Computed values

formula  symmetry  case  method  density of states within about 0.4 eV of the Fermi level [states/eV per atom]
MnCr5Si2  #115  neutral chromium on the silicon site, simulation box of 32 atoms  WC  0.836